Computed values

* decomposition of surface-bound CH3CH(CH)NC(CH3)N to surface-bound CH3CH(C)NC(CH3)N and hydrogen adatom on Co(0001): optB88-vdW//rev-vdW-DF2 (remark: not checked against measurements) ΔE_rxn (species adsorbed separately) -0.24 eV
* gas-phase abstraction Ni(dmap)2 + OH → Ni(CH3N(CH3)CHCH(CH3)O)(dmap) + H2O, dmap: 1-dimethylamino-2-propoxide: ωB97X-D3(BJ) interatomic distance R(O-H) of the newly created bond in the second product 0.96 Å, Mayer bond order of the new O-H bond in the second product 1.00, Hirshfeld atomic charge of O in the second reaction product -0.33 e
* germanium, defect pair of a lattice vacancy and O in an interstitial position, at the measured lattice, charge -1, spin 1/2, about Cs symmetry, nucleus: Ge with 4 Ge at 2.46 to 2.55 Å, 5.55 Å from the atom with the most spin: hybrid DFT (HSE06) (remark: probably depends on the cell's size; sensitive to the k-mesh; the isotropic part lacks core polarization) smallest-magnitude principal value of the ⁷³Ge hyperfine tensor -34.4 MHz, ⁷³Ge principal hyperfine coupling constant of intermediate magnitude -35.3 MHz, principal ⁷³Ge HFCC of greatest magnitude -42.3 MHz
* nitrogen adatom on ruthenium (0001): r2SCAN+rVV10 (remark: this method missed its lab check on barriers; the program warned about an electronic state) adatom migration barrier for hopping in the most favourable direction 0.949 eV
* a Ge dangling bond (backed by three Si) near the interface of SiO2 on relaxed Si0.75Ge0.25(001), 0.6 Å into the Si0.75Ge0.25 from interface 2: hybrid DFT (HSE06) (remark: one site in one model; this method failed its lab check on Si and SiC) vertical charge transition level above the Si0.75Ge0.25 VBM (charge 0 → -1) 0.84 eV, structural relaxation energy after vertical charging, q = 0 to q = -1 0.52 eV, ΔQ (0/-1) 4.3 amu^½ Å
* bare NiSi(010), in the setting Pnma, whose b is the shortest axis, C atom (bonded to H and 2 O, and to Si of the surface) of intact adsorbed HCOOH, coverage 0.89 per nm²: r2SCAN+rVV10 (remark: the thin slab distorts; the surface is metastable, as it has a lower form) d_C-H 1.09 Å, C-O bond length (min) 1.39 Å, largest bond length d(C–O) 1.47 Å, C(adsorbate)-Si(surface) bond distance 1.98 Å, z − z(top heavy atom of the adsorbate-free surface) 1.7 Å
* tellurium-doped Hf0.5Zr0.5O2 in the polar Pca2_1 phase, Te on 6.25% of cation sites, stress-free, one quasi-random Hf15Zr15Te2O64 cell, lowest unconstrained path found for polarization reversal in 32 formula units: DFT (PBEsol) (remark: not checked against measurements) polarization switching barrier 50.8 meV per formula unit
* ordered In0.75Al0.25As (space group P-43m, cubic), Ni incorporated on the In sublattice, an ordered alloy, with the pure elements as reservoirs: rev-vdW-DF2 with HSE06 band edges (remark: not checked against measurements) ΔHf (EF = E_VBM + Eg/2) 1.44 eV, lowest-formation-energy charge state at midgap 0.00 e
* vacant N site near the interface of Si3N4 on both polar faces of GaN, 1.4 Å into the GaN from interface 1, the Ga face, (0001), of GaN against Si3N4, at a site bonded to 4 Ga: HISS (remark: one site in one model; the same calculation in HSE06 missed its lab check) U_eff = E(q+1) + E(q−1) − 2E(q) at q = +2 -0.16 eV, U_eff = E(q+1) + E(q−1) − 2E(q) at q = +1 2.76 eV, U_eff = E(q+1) + E(q−1) − 2E(q) at q = 0 0.18 eV
* bare monoclinic HfO2(-111), F atom (bonded to W; one of 4 alike) of intact adsorbed WF6, coverage 0.76 per nm²: HSE06 ΔSCF on r2SCAN+rVV10 geometries (remark: not checked against measurements; at best metastable, as a reacted form is lower) ΔEB(F 1s) relative to W-bonded F in WF6 gas -3.03 eV
* perovskite-type SrTiO3 in which zirconium replaces 1 of the titanium atoms in 4 formula units, (110) film at +2% biaxial strain, space group P1, pseudocubic axes a ≤ b, single domain at 0 K and fixed strain: r2SCAN+rVV10 with PBEsol's Born charges and ε∞ (remark: this method missed its lab check; for one orientation of the dopants; the field probably drives it into or near another form; the cell is polar, so this may be a frozen ferroelectric's response; omits the quantum motion that keeps real SrTiO3 non-polar) relative permittivity normal to the film between −1 and +1 MV/cm 143, out-of-plane induced polarization at 1 MV/cm (stiffer sense) 6.72 μC cm⁻², energy stored per unit volume at a through-thickness field of 1 MV/cm of the stiffer polarity 3.44 J/cm³
* gaseous GaH3(py), name: trihydrido(pyridine)gallium: ωB97X-D3(BJ) Hirshfeld charge on Ga 0.19 e, charge from Hirshfeld population analysis on each terminal H bound to the central Ga -0.16 e, Hirshfeld charge on the pyridine ligand 0.30 e
* amorphous SiO2 with 4.1 OH per nm², N atom (in C2H6NSi; bonded to 2 C and Si; accepting an H bond from O) of the adsorbed product of the step O-SiH(NMe2)2* → O-SiH(NMeCH2)* + HNMe2 (earlier: SiH(NMe2)3 binds at O-H and loses NMe2 as HNMe2), coverage 0.69 per nm²: r2SCAN+rVV10 (remark: one small patch, and a learned potential made the glass; the surface is metastable, as it has a lower form; the product may have lower forms) N-C bond length (min) 1.47 Å, largest bond length d(N–C) 1.54 Å, d_N-Si 1.74 Å, H···acceptor distance of the hydrogen bond accepted from O 1.56 Å, z − z(top heavy atom of the adsorbate-free surface) 0.0 Å
* gas-phase ion-pair formation e⁻ + HMe-amd → CH3NCCH3⁺ + NHMe⁻ + e⁻, parent molecule: N,N'-dimethylacetamidine: CCSD(T)//ωB97X-D3(BJ) (remark: not checked against measurements) thermodynamic energy threshold E_thr at 0 K 9.03 eV
* polar orthorhombic (Pca21) HfO2 with Sr on 3.12% of the cation sites and compensating vacancies on 1.56% of the O sites, (001) film at -1% biaxial strain, one quasi-random Hf31SrO63 cell, lowest unconstrained path found for polarization reversal in 32 formula units: HSE06 on r2SCAN+rVV10 geometries computed band gap (at the transition state) 5.41 eV
* Zn_4 cluster adsorbed on W(110), lowest form found, unreacted with the surface: RPBE (remark: the same calculation in r2SCAN+rVV10 missed its lab check) energy gain per atom on clustering of isolated adatoms (positive if clustering is favourable) 0.10 eV, E_detach (one atom to an isolated adatom) 0.18 eV, per-atom energy with the bulk metal as zero -0.50 eV, cluster binding energy per atom with respect to atoms in vacuum (> 0 if bound) 1.24 eV, fragmentation energy into adsorbed clusters of 2 and 2 atoms 0.27 eV